Computed values

1. ZrOs2 [P63/mmc], (10-10) surface, 4.5 Å film: PBEsol surface energy 2.97 J/m2
2. beta-germanium nitride, (0001) facet, 6.2 Å thick film: PBE0@PBE theoretical band gap 2.84 eV
3. Ti$_2$TaNbC$_4$ [R3m, rhombohedral], neutral niobium on the titanium site ($\mathrm{Nb_{Ti}}$) (site 2 of 2), 32-atom supercell, referenced to the pure elements: PBEsol defect formation energy 0.56 eV
4. GST124 [R3m, rhombohedral], atomically thin sheet, 1 layer thick: rev-vdW-DF2 cleavage energy 0.39 J/m2